Computed values

| Compound | Space group | Case | Method | Calculated Kane energy of the transition across the least direct gap [eV] |
|---|---|---|---|---|
| Li3La7(BO3)8 | P1 | gap: HSE06, wavelength: 266, thickness: 500 | r²SCAN | 0.04 |
| Rb3NbS4 | I-43m | - | r²SCAN+D3 | 1.29 |
| CdSb2O6 | P-31m | - | r²SCAN | 1.74 |
| LiZnO | R-3m | - | r²SCAN | 1.87 |